Simulation summary

1. the reaction HCOOH* → HCO* + OH* on Ru(10-15) precovered with 5.9 C2H5 per nm², 1.35 nm² cell: harmonic transition-state theory on rev-vdW-DF2 (remark: this method missed its lab check on clean surfaces' barriers; the layer rearranges into a higher form than its reference, and a lower one may exist; the layer rearranges into a lower form than its reference; the layer has a lower arrangement that the search missed; the barrier may be too high, as the path starts above the reactants' lowest state; the search may have missed a lower arrangement of the layer) log10 of the backward rate constant in s⁻¹ (300 °C, per site at unit coverages) 0.2